* FeIr3Rh12 in P4/mmm, Ag substituting for Rh (site 1 of 5), 8.33% Ag: HSE06 density of electronic states g(E) within roughly 0.4 eV on either side of the Fermi level 0.780 states/eV per atom, spin polarization near E_F -1.79 %, M_tot per cell 5.708 μB, maximum local spin moment 3.686 μB
* monoclinic In₂Al₅As₅Sb₂ in Cm, no. 8, indium-site lead (site 2 of 2), sublattice concentration 1/6: r²SCAN lattice parameter a 7.293 Å, cell parameter along the b axis 4.211 Å, cell length c 24.29 Å, mean distance between the dopant and its 4 nearest neighbours 2.809 Å, atomic volume change ΔΩ/Ω_0 1.127 %
* tetragonal Pd₃CuZn₂ in P4/mmm, no. 123, neutral copper monovacancy, relative to the pure elements, supercell of 24 atoms: r²SCAN energy of formation 0.93 eV
* monoclinic In₆GaAsP₂Sb₄ in Cm, no. 8: PET-MAD-S 1.6+D3(BJ) (machine-learned potential) formation energy from the elements -0.23 eV/atom